rev-vdW-DF2 predicts that the surface dissociation step PH₂* + * → PH* + H* on Al/Rh-terminated RhAl(110) has a length of the breaking P-H bond in the transition state of 1.96 Å, a magnitude of the TS imaginary frequency with the slab atoms held fixed of 412 cm⁻¹, a net adsorbate charge at the transition state from Bader analysis of -0.34 e and a ZPE correction to the forward barrier of -0.12 eV.
DD-r2SCAN gives substitutional Mo on the Hf site in monoclinic hafnia (net spin moment: 0 μB for charge +2, 1 μB for charge +1) (remark: the host also self-traps holes; such values missed their lab check) a photon energy of vertical emission on hole capture at charge +1, if radiative of 1.29 eV and an E_opt (vertical), hole photoionization to the valence band from charge +2 of 3.23 eV.